First-principles data

a-InGaO (In:Ga = 3:1), O atom (neighbours In at 2.11 Å (which has 5 O), In at 2.14 Å (5 O), In at 2.25 Å (5 O), In at 2.55 Å (5 O); 2.35 Å from the defect) at an O vacancy (charge +2; the missing O was bonded to 3 In; nearest metals In at 2.2 Å, In at 2.3 Å, In at 2.4 Å, Ga at 3.6 Å and Ga at 3.8 Å); HSE06 on r2SCAN geometries (remark: such values missed their lab check; a learned potential made the glass; includes a lasting rearrangement of the glass); C_Q(¹⁷O): 4.50 MHz; asymmetry parameter of the nuclear quadrupole interaction: 0.60
amorphous indium gallium zinc oxide with an atomic ratio of In:Ga:Zn = 2:3:1, O atom (bonded to 1 In, 1 Ga and 1 Zn; 1.54 Å from the defect) at interstitial H (charge -1; as a hydroxyl; nearest metals Zn at 2.3 Å, Zn at 2.4 Å, In at 2.6 Å, Ga at 2.6 Å and Ga at 2.7 Å); HSE06 on r2SCAN geometries (remark: such values missed their lab check; a learned potential made the glass; metals trap two of the electrons, and in HSE06 such forms are almost never as stable as charge +1; includes a lasting rearrangement of the glass); C_Q(¹⁷O): -3.79 MHz
amorphous In-Ga-Zn oxide (In:Ga:Zn = 1:1:2), O atom (bonded to 3 In and 1 Zn; 3.98 Å from the defect) at interstitial H (charge +1; as a hydroxyl; nearest metals Zn at 2.4 Å, Zn at 2.6 Å, Zn at 2.8 Å, Ga at 2.9 Å and In at 3.0 Å); LAK on r2SCAN geometries (remark: such values missed their lab check; a learned potential made the glass; includes a lasting rearrangement of the glass); C_Q(¹⁷O): 1.68 MHz
a-InGaO (In:Ga = 1:2), O atom (bonded to 1 In and 3 Ga; 2.62 Å from the defect) at an O vacancy holding two H (charge 0; as two H on metals; the missing O was bonded to 3 Ga; nearest metals Ga at 1.9 Å, Ga at 2.3 Å, Ga at 2.4 Å, Ga at 2.9 Å and Ga at 3.0 Å); HSE06 on r2SCAN geometries (remark: such values missed their lab check; a learned potential made the glass); C_Q(¹⁷O): 3.19 MHz